Q: What does r²SCAN+rVV10 give for the XeF2 adsorption complex on OH-covered amorphous InGaZnO4, with 6.9 OH groups/nm² (molecularly adsorbed at 0.86 per nm²) (remark: one small patch, and a learned potential made the glass; the surface is metastable, as it has a lower form; at best metastable, as a reacted form is lower in r2SCAN+rVV10)?
A: The total Bader charge summed over the adsorbate atoms, net of nuclear charge is -0.02 e and the adsorption-induced vacuum level shift is 0.01 eV.